First-principles data

Formula & System & Functional & Remark & Stable charge with the Fermi level at the VBM of GaN [e] & Stable charge with the Fermi level at the CBM of GaN [e] \\
\hline
an N vacancy near the interface of HfO2 on GaN(0001) & 3.5 Å into the GaN from interface 2, the N face, (000-1), of GaN against HfO2, at a site bonded to 4 Ga & HISS & one site in one model; shallow levels aren't counted & 3 & -1 \\
an N vacancy near the interface of Si3N4 on the polar faces of GaN & 1.5 Å into the amorphous Si3N4 from interface 1, the Ga face, (0001), of GaN against Si3N4 & HISS & one site in one model; shallow levels aren't counted; the defect moves or rebonds away from this site & 1 & -1 \\
O on N's site with added H near the interface of pseudomorphic Al0.25Ga0.75N on GaN(0001) & 4.2 Å into the GaN from interface 1, the Ga face, (0001), of GaN against Al0.25Ga0.75N & HSE06 & one site in one model; shallow levels aren't counted; the passivant doesn't stay bonded at the defect & 2 & 0.00 \\